DFT results

1. Sc8Se3S4 (C2/m), neutral Sc vacancy (next to 3 S and 2 Se), 30-atom cell: r2SCAN average outward displacement of the defect's nearest neighbors -0.013 Å, maximum host-atom displacement Δr<sub>max</sub> 0.142 Å
2. ZnSr<sub>2</sub>GeN (P-1), neutral V<sub>Zn</sub> center, 30-atom supercell: r2SCAN average outward displacement of the defect's nearest neighbors -0.199 Å, maximum host-atom displacement Δr<sub>max</sub> 2.201 Å
3. Mg12RhIn3 (P4/mmm), neutral Mg vacancy (site 4 of 5), 32-atom cell: r2SCAN average outward displacement of the defect's nearest neighbors -0.117 Å, maximum host-atom displacement Δr<sub>max</sub> 0.643 Å
4. Zn<sub>3</sub>La<sub>2</sub>Mg<sub>3</sub> (R3m), neutral V<sub>Zn</sub> center (site 1 of 3), 32-atom supercell: r2SCAN average outward displacement of the defect's nearest neighbors -0.001 Å, maximum host-atom displacement Δr<sub>max</sub> 0.089 Å
5. Nb<sub>4</sub>Ba<sub>5</sub>LiO<sub>15</sub> (R-3m), neutral V<sub>O</sub> center (site 1 of 3), 25-atom supercell: r2SCAN average outward displacement of the defect's nearest neighbors 0.064 Å, maximum host-atom displacement Δr<sub>max</sub> 0.094 Å
6. Hf3AuN (Pm-3m), neutral Au-on-Hf antisite, 40-atom cell: r2SCAN average outward displacement of the defect's nearest neighbors 0.041 Å, maximum host-atom displacement Δr<sub>max</sub> 0.131 Å
7. AlPtNb<sub>6</sub> (Pm-3), neutral Nb<sub>Al</sub> center, 32-atom supercell: r2SCAN average outward displacement of the defect's nearest neighbors 0.028 Å, maximum host-atom displacement Δr<sub>max</sub> 0.033 Å
8. CoCuAs (P4/nmm), neutral Co<sub>Cu</sub> center, 24-atom supercell: PBEsol average outward displacement of the defect's nearest neighbors -0.025 Å, maximum host-atom displacement Δr<sub>max</sub> 0.104 Å
9. Sc3In3Ga2N8 (Cm), neutral In-on-Ga antisite (6-fold site), 48-atom cell: r2SCAN average outward displacement of the defect's nearest neighbors 0.112 Å, maximum host-atom displacement Δr<sub>max</sub> 0.305 Å
10. Cd<sub>2</sub>OsC<sub>6</sub>N<sub>6</sub> (P-31m), neutral V<sub>Cd</sub> center, 30-atom supercell: r2SCAN average outward displacement of the defect's nearest neighbors 0.185 Å, maximum host-atom displacement Δr<sub>max</sub> 0.219 Å
11. Ag3AsO4 (P-1), neutral O vacancy (site 2 of 4), 32-atom cell: r2SCAN average outward displacement of the defect's nearest neighbors -0.176 Å, maximum host-atom displacement Δr<sub>max</sub> 0.428 Å
12. In3GaPAs3 (P1), neutral In-on-P antisite, 32-atom cell: r2SCAN average outward displacement of the defect's nearest neighbors 0.174 Å, maximum host-atom displacement Δr<sub>max</sub> 0.268 Å
13. Ga<sub>2</sub>NiRh<sub>4</sub>Y (P4/mmm), neutral Rh<sub>Ni</sub> center, 32-atom supercell: r2SCAN average outward displacement of the defect's nearest neighbors 0.050 Å, maximum host-atom displacement Δr<sub>max</sub> 0.054 Å
14. TiCu<sub>2</sub>Li<sub>2</sub>S<sub>4</sub> (I-42m), neutral V<sub>Cu</sub> center, 36-atom supercell: r2SCAN average outward displacement of the defect's nearest neighbors 0.101 Å, maximum host-atom displacement Δr<sub>max</sub> 0.116 Å
15. SnGe<sub>11</sub> (C222), neutral V<sub>Ge</sub> center (site 1 of 5), 24-atom supercell: r2SCAN average outward displacement of the defect's nearest neighbors -0.131 Å, maximum host-atom displacement Δr<sub>max</sub> 0.236 Å
16. ZnSr<sub>4</sub> (Pm-3m), neutral V<sub>Zn</sub> center, 35-atom supercell: r2SCAN average outward displacement of the defect's nearest neighbors -0.048 Å, maximum host-atom displacement Δr<sub>max</sub> 0.048 Å
17. RhCu (I41/amd), neutral Cu-on-Rh antisite, 32-atom cell: r2SCAN average outward displacement of the defect's nearest neighbors -0.015 Å, maximum host-atom displacement Δr<sub>max</sub> 0.046 Å
18. Ni<sub>5</sub>Pd<sub>2</sub>Fe (Pbam), neutral Ni<sub>Fe</sub> center, 32-atom supercell: r2SCAN average outward displacement of the defect's nearest neighbors -0.005 Å, maximum host-atom displacement Δr<sub>max</sub> 0.031 Å
19. GeSi<sub>13</sub> (P1), neutral V<sub>Si</sub> center (site 3 of 7), 42-atom supercell: r2SCAN average outward displacement of the defect's nearest neighbors -0.249 Å, maximum host-atom displacement Δr<sub>max</sub> 0.383 Å
20. InNiSb (F-43m), neutral In vacancy, 24-atom cell: r2SCAN average outward displacement of the defect's nearest neighbors 0.062 Å, maximum host-atom displacement Δr<sub>max</sub> 0.112 Å
21. Al<sub>5</sub>Cu<sub>4</sub>Ru (Cm), neutral Ru<sub>Al</sub> center (next to 5 Al, 5 Cu and 1 Ru), 30-atom supercell: r2SCAN average outward displacement of the defect's nearest neighbors -0.030 Å, maximum host-atom displacement Δr<sub>max</sub> 0.226 Å
22. Ru2CoNi2Al5 (P4/mmm), neutral Al-on-Ni antisite, 40-atom cell: r2SCAN (remark: doubtful: the result may have an error that comes from the set-up or the analysis) average outward displacement of the defect's nearest neighbors 0.045 Å
23. Au7CuSn8 (P-3m1), neutral Au vacancy (site 2 of 4), 48-atom cell: r2SCAN average outward displacement of the defect's nearest neighbors -0.117 Å, maximum host-atom displacement Δr<sub>max</sub> 0.136 Å
24. SnSi<sub>6</sub> (C2/m), neutral V<sub>Si</sub> center (site 6 of 6), 42-atom supercell: r2SCAN average outward displacement of the defect's nearest neighbors -0.343 Å, maximum host-atom displacement Δr<sub>max</sub> 0.469 Å
25. V<sub>8</sub>Ti<sub>5</sub> (R-3m), neutral Vac<sub>Ti</sub> center (12-fold site), 52-atom supercell: r2SCAN average outward displacement of the defect's nearest neighbors -0.068 Å, maximum host-atom displacement Δr<sub>max</sub> 0.247 Å
26. Ni<sub>3</sub>CaO<sub>4</sub> (Pm-3n), neutral V<sub>O</sub> center, 32-atom supercell: r2SCAN average outward displacement of the defect's nearest neighbors -0.013 Å, maximum host-atom displacement Δr<sub>max</sub> 0.047 Å
27. SnGe<sub>6</sub>STe<sub>6</sub> (Cm), neutral V<sub>Ge</sub> center (site 3 of 6), 42-atom supercell: r2SCAN average outward displacement of the defect's nearest neighbors 0.028 Å, maximum host-atom displacement Δr<sub>max</sub> 0.212 Å
28. AlFe<sub>2</sub>Ge (P4/mmm), neutral Al<sub>Ge</sub> center, 32-atom supercell: PBEsol average outward displacement of the defect's nearest neighbors 0.038 Å, maximum host-atom displacement Δr<sub>max</sub> 0.060 Å
29. Ag<sub>3</sub>Pt<sub>2</sub> (P2/m), neutral V<sub>Pt</sub> center (next to 10 Ag and 2 Pt), 40-atom supercell: r2SCAN average outward displacement of the defect's nearest neighbors -0.024 Å, maximum host-atom displacement Δr<sub>max</sub> 0.063 Å
30. Sb<sub>6</sub>S<sub>2</sub>Se<sub>4</sub>Te<sub>3</sub> (P1), neutral V<sub>S</sub> center (site 1 of 2), 30-atom supercell: r²SCAN+D3(BJ) average outward displacement of the defect's nearest neighbors -0.112 Å, maximum host-atom displacement Δr<sub>max</sub> 0.451 Å
31. SnCuAgTe<sub>3</sub> (P2<sub>1</sub>/m), neutral V<sub>Cu</sub> center, 24-atom supercell: r2SCAN average outward displacement of the defect's nearest neighbors -0.025 Å
32. Nb2VPd9 (P4/mmm), neutral Pd vacancy (site 1 of 4), 24-atom cell: r2SCAN average outward displacement of the defect's nearest neighbors -0.016 Å, maximum host-atom displacement Δr<sub>max</sub> 0.030 Å